formula & case & functional & remark & result \\
\hline
amorphous InGaZnO4 & O atom (bonded to 2 In and 1 Zn; 3.60 Å from the defect) at an O vacancy (charge +2; the missing O was bonded to 3 In and 1 Ga; nearest metals Ga at 2.2 Å, In at 2.2 Å, In at 2.3 Å, In at 2.6 Å and Ga at 3.4 Å) & DFT (r2SCAN) & not checked against measurements; a learned potential made the glass; without the cell's charged background, about 0.2 eV higher per unit of positive charge; with the core hole its sign may differ & initial-state O 1s core-level binding energy shift relative to the O average in the defect-free film -0.42 eV; initial-state O 1s core-level binding energy shift relative to the same atom in the defect-free structure -0.01 eV \\
amorphous multicomponent oxide with In, Ga and Zn cations in a mole ratio of 3:1:1 & O atom (bonded to 2 In and 2 Zn; to 2 In and 1 Zn without the defect; 2.55 Å from the defect) at an O vacancy holding one H (charge +1; as H on metal; the missing O was bonded to 1 In and 3 Zn; nearest metals Zn at 2.0 Å, Zn at 2.1 Å, Zn at 2.4 Å, In at 2.5 Å and In at 3.0 Å) & DFT (r2SCAN) & not checked against measurements; a learned potential made the glass; without the cell's charged background, about 0.2 eV higher per unit of positive charge; with the core hole its sign may differ & initial-state O 1s core-level binding energy shift relative to the O average in the defect-free film 0.27 eV; initial-state O 1s core-level binding energy shift relative to the same atom in the defect-free structure 0.69 eV \\
amorphous multicomponent oxide with In, Ga and Zn cations in a mole ratio of 3:1:2 & O atom (neighbours Zn at 1.94 Å (which has 4 O), In at 2.16 Å (7 O), In at 2.20 Å (6 O), In at 2.20 Å (7 O); 3.12 Å from the defect) at an O vacancy holding one H (charge +1; as H on metal; the missing O was bonded to 2 In, 1 Ga and 1 Zn; nearest metals Zn at 1.8 Å, In at 2.0 Å, In at 2.1 Å, Ga at 2.8 Å and Ga at 3.5 Å) & DFT (r2SCAN) & not checked against measurements; a learned potential made the glass; without the cell's charged background, about 0.2 eV higher per unit of positive charge; with the core hole its sign may differ & initial-state O 1s core-level binding energy shift relative to the O average in the defect-free film -0.32 eV; initial-state O 1s core-level binding energy shift relative to the same atom in the defect-free structure -0.38 eV \\
amorphous multicomponent oxide with In, Ga and Zn cations in a mole ratio of 2:1:1 & O atom (neighbours Ga at 1.87 Å (which has 4 O), Zn at 1.96 Å (4 O), In at 2.21 Å (6 O), In at 2.59 Å (6 O)), defect-free, quenched sample 7 & DFT (r2SCAN) & not checked against measurements; a learned potential made the glass & initial-state O 1s core-level binding energy shift relative to the O average in the defect-free film 0.23 eV \\
amorphous multicomponent oxide with In, Ga and Zn cations in a mole ratio of 1:3:2 & O atom (bonded to 1 In and 2 Ga; 3.23 Å from the defect) at an O vacancy holding two H (charge +2; as one H on metal and a hydroxyl; the missing O was bonded to 2 Ga and 1 Zn; nearest metals Ga at 1.7 Å, Zn at 1.9 Å, Ga at 2.5 Å, Ga at 3.1 Å and In at 3.5 Å) & DFT (r2SCAN) & not checked against measurements; a learned potential made the glass; without the cell's charged background, about 0.2 eV higher per unit of positive charge; with the core hole its sign may differ & initial-state O 1s core-level binding energy shift relative to the O average in the defect-free film -0.03 eV; initial-state O 1s core-level binding energy shift relative to the same atom in the defect-free structure 0.05 eV \\
am-In$_{2}$O$_{3}$ & O atom (neighbours In at 2.09 Å (which has 6 O), In at 2.15 Å (6 O), In at 2.18 Å (6 O), In at 2.32 Å (6 O)), defect-free, quenched sample 2 & DFT (r2SCAN) & not checked against measurements; a learned potential made the glass & initial-state O 1s core-level binding energy shift relative to the O average in the defect-free film 0.01 eV \\
amorphous multicomponent oxide with In, Ga and Zn cations in a mole ratio of 1:4:1 & O atom (bonded to 3 Ga; 3.63 Å from the defect) at interstitial H (charge -1; as a hydroxyl; nearest metals Ga at 2.4 Å, Ga at 2.5 Å, In at 2.6 Å, Ga at 2.7 Å and In at 2.9 Å) & DFT (r2SCAN) & not checked against measurements; a learned potential made the glass; metals trap two of the electrons, and in HSE06 such forms are almost never as stable as charge +1; includes a lasting rearrangement of the glass; without the cell's charged background, about 0.2 eV higher per unit of positive charge; with the core hole its sign may differ & initial-state O 1s core-level binding energy shift relative to the O average in the defect-free film 0.01 eV; initial-state O 1s core-level binding energy shift relative to the same atom in the defect-free structure -0.45 eV \\
amorphous In-Ga-Zn oxide (In:Ga:Zn = 1:2:1) & O atom (bonded to 2 In and 1 Zn; 2.87 Å from the defect) at interstitial H (charge -1; as H on metal; nearest metals Zn at 1.7 Å, Ga at 1.9 Å, Zn at 2.6 Å, Ga at 2.9 Å and In at 3.0 Å) & DFT (r2SCAN) & not checked against measurements; a learned potential made the glass; usually not the lowest form at this charge; includes a lasting rearrangement of the glass; without the cell's charged background, about 0.2 eV higher per unit of positive charge; with the core hole its sign may differ & initial-state O 1s core-level binding energy shift relative to the O average in the defect-free film -0.29 eV; initial-state O 1s core-level binding energy shift relative to the same atom in the defect-free structure -0.25 eV \\